Calculated properties

We ran r²SCAN on a neutral C-site vacancy (site 2 of 3) in ZrTi₅C₆ (P3̄m1, #164) (periodic cell with 48 atoms) and found that its mean radial shift ⟨Δr⟩ of the defect's first neighbours (negative if inward) is 0.090 Å and its maximum host-atom displacement is 0.094 Å.
We ran GGA-PBEsol on Pb-site Ga (site 1 of 2) in Pb₃Cd₂S₅ (C2/m, #12) (1/9 substitution) and found that its ΔE_sub is 0.7 eV.
When MnV₃Cr₃Ru (Pmmm, #47) is calculated with OFR2, the formation energy from the elements is -0.1 eV/atom.
We ran r²SCAN on Cu-site Co in Mn₂Pd₅Cu (I4/mmm, #139) (1/4 substitution) and found that its unit cell dimension a is 5.559 Å, its unit-cell parameter c is 7.486 Å, its average nearest-neighbor distance at the 12-coordinate dopant site is 2.734 Å and its ΔV/V (per-atom volumes) is 0.079 %.
We ran HSE on the (001) surface plane of Pd₅Se₂ (C2/c, #15) (slab thickness = 8.2 Å) (remark: doubtful: it includes the strain energy of another functional's geometry) and found that its surface energy σ is 0.8 J/m^2.
When the (100) surface plane of MgPt₅Pd₂ (I4/mmm, #139) (slab thickness = 9.7 Å) is calculated with HSE, the calculated bandgap is 0.0 eV.
When Mn-site Zn (site 2 of 2) in Mn₃CuAl₄ (P4/mmm, #123) (1/12 substitution) is calculated with GGA-PBEsol, the electronic density of states near the Fermi level (within about 0.4 eV) is 0.513 states/eV per atom, the near-E_F spin polarization is -29.98 %, the M_tot per cell is 23.58 μB and the maximum site-projected spin moment is 2.268 μB.
We ran r²SCAN on ordered AgBS₀.₅Se₁.₅ (C2, #5) and found that its calculated E_g (direct) is 2.049 eV.
When C-site O in Nb₄ZnAlC₂ (P6̄m2, #187) (1/8 substitution) is calculated with HSE, the ΔE_sub is -0.9 eV.
When VRhSb (F4̄3m, #216) is calculated with SevenNet-0 (machine-learned potential), the mean atomic volume is 19 Å³/atom.
When ZnInNO (Pca2₁, #29) is calculated with N12-SX, the strong optical absorption onset E_onset at 10 μm⁻¹ is 1.982 eV, the reflectivity at 589 nm is 19.00 %, the n(589 nm) is 2.395, the extinction coefficient at 589 nm is 0.548, the n(193 nm) is 2.334 and the extinction coefficient at 193 nm is 1.019.
When the (101̄0) surface plane of IrAlF₆ (R3̄, #148) (slab thickness = 7.1 Å) is calculated with HSE, the nearest-neighbor distance averaged over all atoms is 1.791 Å, the separation of the film's two opposite outermost atomic planes is 8.351 Å and the shortest interatomic distance is 1.619 Å.
We ran GGA-PBEsol on the (110) surface plane of HfRhCuAl (F4̄3m, #216) (slab thickness = 6.6 Å) and found that its surface energy σ is 1.8 J/m^2.
We ran HSE12 on Ca₂MgRuO₆ (C2/m, #12) and found that its maximum site-projected spin moment is 1.269 μB.
We ran HSE on neutral O in an interstitial position in Ba₂MgF₆ (P3̄m1, #164) (periodic cell with 27 atoms) and found that its calculated largest eigenvalue gap in the neighborhood of the Fermi level is 6.566 eV and its calculated ε(lowest unoccupied) − ε(highest occupied) is 6.566 eV.
When a neutral Pt vacancy (next to 2 Mn and 10 Pt) in MnPt8 (I4/mmm) (27-atom cell) is calculated with PBEsol+DMFT, the largest persistent d-electron local moment in the paramagnet is 3.932 μB and the max. instantaneous d moment is 4.043 μB.
We ran HSE on rorisite (CaFCl) and found that its calculated largest eigenvalue gap in the neighborhood of the Fermi level is 7.301 eV and its calculated ε(lowest unoccupied) − ε(highest occupied) is 7.301 eV.
We ran HISS on In-site Ga (next to 2 N and 2 P) in In₃NP₂ (I4̄m2, #119) (1/15 substitution) and found that its calculated largest eigenvalue gap in the neighborhood of the Fermi level is 0.772 eV and its calculated ε(lowest unoccupied) − ε(highest occupied) is 0.772 eV.
We ran GGA-PBEsol on the (010) surface plane of Sc₅ZrN₆ (C2/m, #12) (slab thickness = 14.3 Å) and found that its nearest-neighbor distance averaged over all atoms is 2.166 Å, its separation of the film's two opposite outermost atomic planes is 12.46 Å and its shortest interatomic distance is 2.094 Å.
When ordered PbS₀.₂₅Te₀.₅Se₀.₂₅ (C2/m, #12) is calculated with r²SCAN, the mean atomic volume is 31 Å³/atom.
We ran MS-B86bl on Br-site Te in CuH₆N₂Br (C2/c, #15) (x_Te = 16.7%) and found that its M_tot per cell is 0.999 μB and its maximum site-projected spin moment is 0.242 μB.
When In-site Ca in NaCl-type InP (1/16 substitution) is calculated with GAM, the ΔE_sub is -1.6 eV.
When a neutral Nb-on-Mo antisite in TiMo2NbC4 (P-1) (32-atom cell, from the pure elements) is calculated with GGA-PBEsol, the energy of formation is -1.1 eV.
We ran r2SCAN+rVV10 on Se-site Cl (site 3 of 3) in Mg₂Zn₄S₃Se₃ (Pm, #6) (1/6 substitution) (remark: doubtful: it includes the strain energy of another functional's geometry) and found that its ΔE_sub is 1.4 eV.
When ordered HfZr₅Al₀.₅Ga₀.₅Sb₂ (Imm2, #44) is calculated with PET-OMAD-S (machine-learned potential), the G_H is 46.58 GPa, the Hill-averaged Young's modulus is 121.8 GPa, the maximum zone-centre phonon frequency ω_max of the modelled cell is 406.7 cm⁻¹, the enthalpy of mixing ΔH_mix from the Amm2 end members HfZr₅GaSb₂ and HfZr₅AlSb₂ is -0.195 meV/atom, the ν_VRH is 0.307 and the polycrystalline longitudinal elastic wave velocity v_l is 4.574 km s⁻¹.
We ran HSE on the (010) surface plane of ZnBi₂O₄ (C2/m, #12) (slab thickness = 6.8 Å) and found that its VBM depth below vacuum is 6.2 eV.
When the (001) surface plane of LaZrAs (P4/nmm, #129) (slab thickness = 8.2 Å) is calculated with GGA-PBEsol, the E_vac − E_F is 2.6 eV.
We ran GGA-PBEsol on Y-site Ti in YCoSi (P4/nmm, #129) (1/8 substitution) and found that its ΔE_sub is 0.6 eV.
We ran r²SCAN on Ta substituting for Hf (next to 4 S and 2 Se) in Hf3TiS7Se (Cm) (1 in 9) and found that its calculated largest eigenvalue gap in the neighborhood of the Fermi level is 0.710 eV and its calculated ε(lowest unoccupied) − ε(highest occupied) is 0.000 eV.
When a neutral Ba self-interstitial in BaAlGe (P6₃/mmc, #194) (periodic cell with 48 atoms) is calculated with vdW-DF3-opt2, the electronic density of states near the Fermi level (within about 0.4 eV) is 0.437 states/eV per atom.
When a neutral Se-on-S antisite in Ge4SSe3 (Pc) (32-atom cell, from the pure elements) is calculated with optB86b-vdW (remark: doubtful: it includes the strain energy of another functional's geometry), the energy of formation is 0.3 eV.
We ran r²SCAN on the (100) surface plane of BPSe₄ (I4̄, #82) (slab thickness = 5.6 Å) and found that its surface energy σ is 0.3 J/m^2.